DFT results

amorphous InGaZnO4, In atom (bonded to 5 O and 1 H; to 6 O without the defect; 2.30 Å from the defect) at an O vacancy holding two H (charge +2; as one H on metal and a hydroxyl; the missing O was bonded to 3 In and 1 Zn; nearest metals Zn at 1.7 Å, In at 2.2 Å, In at 2.3 Å, In at 2.5 Å and Zn at 3.0 Å)
functional: HSE06 on r2SCAN geometries
remark: such values missed their lab check, which had only other elements; a learned potential made the glass
quadrupole coupling C_Q of ¹¹⁵In: 225 MHz